First-principles data

Calculations on Al27Ir8Ta [C2/m] (middle impurity pair) with r²SCAN yield an electronic density of states near the Fermi level (within about 0.4 eV) of 0.176 states/eV per atom and a pair interaction energy E_int (negative values indicate attraction) of 0.560 eV. With r²SCAN, we obtain for MoTaS3Se [P-3m1] an electronic density of states near the Fermi level (within about 0.4 eV) of 0.316 states/eV per atom. Calculations on a neutral missing hafnium atom (next to 6 N) in Hf8C3N3S2 [P-3m1] (48-atom simulation cell) with HSE yield an electronic density of states near the Fermi level (within about 0.4 eV) of 0.201 states/eV per atom. Calculations on PdIrTa10 [P-1] with MS0 yield an electronic density of states near the Fermi level (within about 0.4 eV) of 0.645 states/eV per atom. With SCAN+rVV10, we obtain for a substitutional nitrogen impurity at the sulfur site (next to 3 Nb) in MoNbS2Se2 [Imm2] (on 1 of 8 sublattice sites) an electronic density of states near the Fermi level (within about 0.4 eV) of 0.270 states/eV per atom. Calculations on Al7Co [P2/m] with GGA-PBEsol yield an electronic density of states near the Fermi level (within about 0.4 eV) of 0.469 states/eV per atom. With GGA-PBEsol, we obtain for Co12Nb2P7 [P-6] an electronic density of states near the Fermi level (within about 0.4 eV) of 0.913 states/eV per atom, a spin polarisation in the vicinity of the Fermi level of -13.77 % and a highest spin moment of any atom of 0.580 μB. With GGA-PBEsol, we obtain for neutral nitrogen on the carbon site (next to 4 Hf and 2 Zr) in ZrHfCN [P4mm] (48-atom simulation cell) an electronic density of states near the Fermi level (within about 0.4 eV) of 0.239 states/eV per atom. Calculations on neutral indium on the arsenic site (next to 3 Ga and 1 In) in Ga3InN2As2 [Pm] (32-atom simulation cell) with HSE yield an electronic density of states near the Fermi level (within about 0.4 eV) of 0.147 states/eV per atom. With r²SCAN-L, we obtain for a substitutional zirconium impurity at the tantalum site (next to 2 Ir and 6 W) in IrW3Ta4 [Pmmm] (on 1 of 16 sublattice sites) an electronic density of states near the Fermi level (within about 0.4 eV) of 0.543 states/eV per atom. Calculations on a substitutional manganese impurity at the vanadium site in AlIn2VO6 [R3] (on 1 of 4 sublattice sites) with GGA-PBEsol yield an electronic density of states near the Fermi level (within about 0.4 eV) of 0.323 states/eV per atom, a spin polarisation in the vicinity of the Fermi level of 98.02 %, a total spin moment per cell of 9.985 μB and a highest spin moment of any atom of 3.935 μB. With GGA-PBEsol, we obtain for Mo substituting for Ti in Ti2Ru [I4/mmm] (1 in 18) an electronic density of states near the Fermi level (within about 0.4 eV) of 0.865 states/eV per atom. With v2-sregTM, we obtain for a substitutional cadmium impurity at the yttrium site (next to 1 Sn and 5 Te) in SnY4Te4 [C2/m] (12.5% Cd substitution) an electronic density of states near the Fermi level (within about 0.4 eV) of 0.248 states/eV per atom. With r²SCAN, we obtain for a substitutional iridium impurity at the indium site in rock-salt indium phosphide (12.5% Ir substitution) an electronic density of states near the Fermi level (within about 0.4 eV) of 0.550 states/eV per atom. With r²SCAN, we obtain for Ru substituting for Pt in Pt2Al3 [P-3m1] (1 in 18) an electronic density of states near the Fermi level (within about 0.4 eV) of 0.208 states/eV per atom. With optB88-vdW, we obtain for Ga3PtZr2 [P6_3/mmc] an electronic density of states near the Fermi level (within about 0.4 eV) of 0.756 states/eV per atom.